Calculated properties

We ran ωB97M-V//r2SCAN+rVV10 with a CCSD(T) cluster correction on the etch step (*O)2SiF2 + CF3(g) → (*O)SiF2• + *OCF3 (CF3• breaking the Si-O back bond, from the O side; once the site has reacted with 1 HF) on a-SiO$_2$ surface, F surface density 4.1 nm⁻² (one Si at the site coordinated before the step to F at 1.56 and 1.57 Å and O at 1.60 and 1.60 Å, 1.45 nm² simulation cell) (remark: this method missed its lab check on barriers; one patch of a glass that a learned potential made; one site of one small amorphous model; semilocal DFT tends to lower or remove radicals' barriers; the surface is metastable, as it has a lower form) and found that its activation barrier relative to the adsorbed state is 3.98 eV, its transition-state energy relative to the final state, E$_{TS}$ − E$_{FS}$ is 2.61 eV and its highest overall barrier between any state and a later state on the energy profile is 3.98 eV.
We ran PBEsol (partly with r2SCAN force constants) + T-matrix on the point defect $\mathrm{P_{i}}$ in w-AlN (charge state -1) (remark: not checked against measurements; the defect's scattering is probably a little low; a charged defect's resonance can depend on the cell's size) and found that its frequency of the lowest phonon-scattering resonance, sharp or broad, determined from scattering phase shifts is 2.6 THz.
We ran HSE06 on Al on Ge's site next to interstitial F in diamond-cubic Ge (Fd-3m) (at the measured lattice, charge 0, C1 but nearly Cs symmetry, local vibrational mode: the highest of 4, shared by the defect's Al and F) (remark: the cell may be too small) and found that its vibrational wavenumber in the harmonic approximation using a cell with 64 sites and a single k point is 636 cm-1.
When an O atom (bonded to 1 In and 2 Ga at 1.81 to 2.20 Å) in a-InGaO (In:Ga = 1:5) (melt-quench model no. 8, without defects) is calculated with r2SCAN with semicore states (remark: such values missed their lab check; a learned potential made the glass), the ¹⁷O quadrupole coupling constant (C_Q) is 5.02 MHz.
We ran r2SCAN ΔSCF on a $\mathrm{Sn_{In}}$-$\mathrm{C_{P}}$ pair in zinc-blende InP (charge 0, atom: Sn with 1 C at 2.18 Å and 3 P at 2.57 Å, part of the defect) (remark: such values missed their lab check, which had only other elements; one k-point can split like atoms by about 0.3 eV) and found that its Sn 3d core-level binding energy shift relative to substitutional Sn on the In site in charge state +1 is -0.46 eV, its initial-state Sn 3d binding-energy shift with respect to the Sn_In defect with charge +1 is -0.49 eV and its final-state contribution to the Sn 3d core-level shift relative to Sn on the In site in charge state +1 is 0.03 eV.
We ran ωB97X-D3(BJ) on the gas-phase formation of WO(OH)2F2 and HF from WO(OH)F3 and H2O by protonolysis and found that its entropy of reaction at 298 K and 1 bar is -12.1 J/(mol K) and its ZPE contribution to the enthalpy of reaction is -1.1 kJ mol⁻¹.
We ran HSE06 on Ti on Y's site in cubic Y2O3 (Ia-3) (charge +2, spin 1/2, on the Y site with 6 O at a mean 2.28 Å, about C1 symmetry, nucleus: O with 1 Ti at 1.94 Å and 3 Y at 2.41 to 2.51 Å, 2.98 Å from the atom with the most spin) and found that its smallest-magnitude principal value of the ¹⁷O hyperfine tensor is 0.82 MHz, its ¹⁷O A-tensor eigenvalue of intermediate magnitude is 0.87 MHz, its ¹⁷O HFC principal value A$_{ii}$ (greatest in magnitude) is -14.9 MHz and its core spin-polarisation contribution to A$_{iso}$(¹⁷O) is 4.40 MHz.
We ran HSE06 on r2SCAN geometries on a primary knock-on oxygen atom in InGaZnO$_4$ (layered, Ga/Zn-ordered structure, axes b < a < c, bonded to 3 In and 1 Zn, 182-atom cell at 0 K, kicked along [0.54 -0.85 1], 38° from pointing at a bonded neighbour, on a line that passes 0.7 Å from the O atom 4.7 Å ahead, one trajectory after a recoil of 18.8 eV) (remark: not checked against measurements; may be off, as a trajectory didn't conserve energy well) and found that its trajectory maximum of E$_{pot}$ − E$_{pot}$(perfect crystal) is 15.52 eV.